formula & space group & system & measured & method & result \\
\hline
ZrP$_{2}$O$_{7}$ (zirconium(IV) pyrophosphate) & R-3 & - & ZrP2O7 (cubic, Pa-3): density 3.135 g/cm³ & vdW-DF3-opt2 & density 2.80 g cm⁻³; energy relative to the most stable decomposition products 7 meV atom⁻¹ \\
SrCu2O2 & I41/amd & compare: mixture & - & DFT (LDA) & LDA equilibrium volume 13.70 Å³/atom; LDA formation energy -1.579 eV per atom \\
As$_{2}$BKLi$_{2}$ & I4/mmm & - & - & r2SCAN+rVV10 & static ε$_{r}$ 11 \\
Cl$_{2}$MgTl$_{2}$ & P-3m1 & - & - & r2SCAN+rVV10 & atomic volume 27 Å³/atom \\
wurtzite lithium fluoride & - & - & LiF (Fm-3m): electronic permittivity 1.92 (square of refractive index) & DFT-r2SCAN & high-frequency dielectric constant 1.84 \\
Al$_{4}$Li$_{2}$MoRu & P4/mmm & - & - & DFT-r2SCAN & atomic volume 14 Å³/atom \\
AlK$_{4}$NaS$_{4}$ & I222 & - & - & DFT-r2SCAN & electron band mass 0.37 mₑ \\
Pb3BeF8 & R3 & - & - & r2SCAN+rVV10 & density 6.91 g cm⁻³; energy of cohesion 4.43 eV per atom \\
Cu$_{3}$SSe$_{3}$Ta & R3m & - & - & DFT-PBE & atomic volume 23 Å³/atom \\
As$_{2}$O$_{2}$S & I-4 & - & - & the learned potential PET-MAD, at its own relaxed structure and not DFT's & MLIP-relaxed volume 23.23 Å³/atom; energy of formation ΔE$_{f}$ from a machine-learned interatomic potential -0.856 eV per atom; energy with respect to competing phases using a machine-learning interatomic potential 89 meV atom⁻¹ \\
Br$_{3}$Cl$_{3}$Cs$_{2}$ & R3m & - & - & an optimally tuned hybrid (PBE-based, with a spin-orbit correction) & calculated band gap indirectness (E$_{dir}$ − E$_{g}$) from the optimally tuned hybrid 0.19 eV \\
H$_{2}$NSSb & Immm & - & - & DFT-r2SCAN & calculated Kane energy at the minimum direct band gap 5.57 eV; calculated energy of the absorption threshold above the fundamental gap 0.03 eV \\
HPd$_{3}$TiZn$_{2}$ & Cmmm & - & - & DFT-r2SCAN & formation energy from the elements -0.4 eV per atom \\
AgZn2GaTe4 & P-42m & - & - & r2SCAN+rVV10 & largest principal effective mass of holes 0.51 mₑ; splitting between the top two valence bands at the VBM 0.11 eV; smallest splitting between the lowest and next conduction bands near the conduction band minimum 1.18 eV; minimum energy spacing between the highest and second-highest valence bands near the band edge 0.03 eV; energy separation between the CBM and the opposite-spin conduction band edge 0.00 eV; abs(E$_{v}$↑ − E$_{v}$↓) 0.00 eV \\
NaTl4ScO4 & I-4 & - & - & DFT-r2SCAN & atomic volume 21 Å³/atom \\
nadorite (ClO$_{2}$PbSb) & - & - & - & DFT-HSE06 & static ε$_{r}$ 31 \\
InBr3 & C2/m & - & - & r2SCAN+rVV10 & electric field gradient V$_{zz}$ at the Br site -28.49 10²¹ V/m²; Br quadrupolar asymmetry parameter η$_{Q}$ 0.34; nuclear quadrupole resonance frequency of ⁷⁹Br 108.3 MHz; quadrupole coupling constant (QCC) of bromine-79 212.7 MHz \\
AuCu$_{2}$S$_{4}$V & P-42m & temperature: 300 & - & Boltzmann equation in PET-OMat, on a structure that the potential relaxed and DFT didn't & wave-like tunneling fraction of κ$_{L}$ at 300 K from the Boltzmann transport equation with a machine learning potential 5 %; four-phonon scattering fraction for heat-carrying phonons at 300 K (BTE, MLIP) 29 %; MFP below which phonons contribute 50% of κ$_{lat}$ at 300 K (ML potential, BTE) 81.2 nm \\
BaPaP2 & R-3m & - & - & DFT-PBEsol & formation energy from the elements -1.2 eV per atom \\
AuS$_{2}$Sc & P6$_{3}$/mmc & temperature: 300 & - & r2SCAN+rVV10 & r2SCAN BTE 4ph share of heat-carrying phonon scattering at T = 300 K 11 %; κ-weighted median phonon MFP (r2SCAN, BTE, 300 K) 23.0 nm \\
Al$_{2}$TiZn & P4/mmm & - & - & DFT-r2SCAN & calculated energy gap 0.0 eV \\
CaPdSn & Pnma & - & - & DFT-r2SCAN & atomic volume 23 Å³/atom \\
AlGa$_{3}$Mg$_{2}$N$_{4}$ & P3m1 & - & - & a calculation of effective masses (r2SCAN on HSE06's structure, without spin-orbit coupling) & lowest hole effective mass in any crystal direction 0.21 mₑ; largest principal effective mass of holes 7.84 mₑ; splitting between the top two valence bands at the VBM 0.37 eV; smallest splitting between the lowest and next conduction bands near the conduction band minimum 0.67 eV; minimum energy spacing between the highest and second-highest valence bands near the band edge 0.27 eV \\
arsenopyrite-type RuSbTe & P21/c & - & - & DFT-r2SCAN & largest principal effective mass of holes 1.57 mₑ; splitting between the top two valence bands at the VBM 0.47 eV; smallest splitting between the lowest and next conduction bands near the conduction band minimum 0.16 eV; minimum energy spacing between the highest and second-highest valence bands near the band edge 0.26 eV; r2SCAN conduction-band N$_{v}$*K* 1.8 \\